- a-InGaZnO4 (low density, 5.53 g/cc), In atom (bonded to 6 O at 2.11 to 2.25 Å), pristine structure from quench run 7: r²SCAN (remark: such values missed their lab check, which had only other elements; a learned potential made the glass) quadrupole coupling C_Q of ¹¹⁵In -112 MHz, field-gradient asymmetry η 0.34